Task: estimate the PBEsol on HSE06 geometries result for the (Mg_Al + Ti_Al) complex in w-AlN (charge -1, spin 1/2, about Cs symmetry, nucleus: Al with 4 N at 1.85 to 1.90 Å, 3.18 Å from the atom with the most spin, mean of 2 alike) (remark: the isotropic part lacks core polarization).
Answer: ²⁷Al isotropic hyperfine coupling constant 14.2 MHz and b(²⁷Al) = (A∥ − A_iso)/2 1.05 MHz

Task: estimate the r2SCAN meta-GGA result for monoclinic P21/c ZrO2 doped with 12.5% Ce on the cation sites (in-plane lattice fixed to the polar phase's (111) plane at +2% biaxial strain, most stable orientation of this phase, one Zr28Ce4O64 special quasirandom structure) (remark: not checked against measurements).
Answer: total energy relative to the ferroelectric orthorhombic (Pca2_1) film 3.6 meV per formula unit

Task: estimate the r²SCAN molecular dynamics result for the recoil ejection of N from the surface of GaN(0001), with H on three in four of the top Ga atoms (N atom 2.31 Å below the topmost atom, with 4 N-Ga bonds to the surface, recoil along the outward surface normal, 1.05 nm² cell, 0 K) (remark: not checked against measurements).
Answer: threshold recoil energy 11.6 eV and threshold recoil energy / frozen-atom removal energy 1.40

Q: What does r2SCAN meta-GGA give for V_N in h-BN (total spin moment of 0 μB in the +1 charge state and 1 μB in the 0 charge state) (remark: such energies were too low in their lab check)?
A: The vertical PL energy, conduction band electron captured by the defect at q = +1 is 1.48 eV, the optical ionization energy (vertical) for electron detrapping from charge 0 is 2.92 eV, the vertical emission energy for radiative capture of a hole by the defect in charge state 0 is 1.87 eV and the vertical photoionization energy for hole emission from charge state +1 is 3.30 eV.

Task: estimate the PBEsol ΔSCF on HSE06 geometries result for an N atom (bonded to 1 Si at 1.89 Å and 3 Ga at 1.97 to 1.98 Å; bonded to the added Si; 1.6 Å into the GaN from the interface at the Ga face (0001) of GaN) at a Ga dangling bond (backed by three N) with Si in place of the Ga (charge 0; 0.7 Å into the GaN from the interface at the Ga face (0001) of GaN) in a stack of Al2SiO5 on (0001)-oriented GaN (remark: atoms' shifts narrowly missed their lab check; one small model of the interface).
Answer: N 1s core-level shift (CLS) referenced to the same atom in the defect-free cell 0.16 eV, initial-state contribution to the N 1s core-level shift relative to the same atom without the defect 0.27 eV and N 1s ΔBE, final-state part (with defect minus without, same atom) -0.11 eV

Task: estimate the PBE0-D3(BJ)/SMD//B3LYP-D4 with 12 explicit outer waters result for the acid dissociation [Fe(C2O4)(H2O)4] ⇌ [Fe(C2O4)(OH)(H2O)3]⁻ + H⁺ in water (ligand, in any protonation state: oxalate) (remark: the same calculation in ωB97M-V/SMD missed its lab check; the method's mean absolute error on like measurements is 2.2 log units).
Answer: ionisation constant pKa at 25 °C 6.1

Task: estimate the LAK with a full core hole on r²SCAN geometries result for an O atom (neighbours Ga at 1.92 Å (which has 4 O), Ga at 1.94 Å (5 O), Ga at 1.97 Å (4 O), In at 2.51 Å (5 O)) in a-InGaZnO4 at a low density of 4.75 g/cm³ (pristine, quenched model 1, 1 eV broadening, energies calibrated against the measured ZnO peak) (remark: such values missed their lab check; a learned potential made the glass).
Answer: O K-edge XANES onset energy at σ = 0.25 Mb 532.80 eV, normalized first moment of the O K-edge XAS spectrum over 528–548 eV 538.58 eV and E_peak of the O K-edge absorption (single peak) 535.3 eV

Task: estimate the r2SCAN meta-GGA result for the (Na_Zn + Si_Zn) complex in wurtzite ZnO (charge +1, C1 symmetry, local vibrational mode: the 2nd highest of 4).
Answer: fraction of the mode's kinetic energy localized on the defect's Si atom 0.44, mode kinetic energy fraction on O at 1.67 Å from the defect Si atom (higher value of 2 such neighbors) 0.36, proportion of the vibrational mode's kinetic energy carried by an O neighbour 1.67 Å away from the Si of the defect (lesser share of 2 such neighbours) 0.15 and angle of the mode eigenvector to the crystallographic c axis at the defect's silicon atom 80 °